First-principles data

CaAu2AgAl2 [P-3m1, #164] by rMS-RPBEl (remark: doubtful: it includes the strain energy of another functional's geometry) -> formation energy -0.58 eV per atom
Pd5Zn2Al [I4/mmm], (100) surface, 10.0 Å film by DFT-HSE06 -> work function 4.42 eV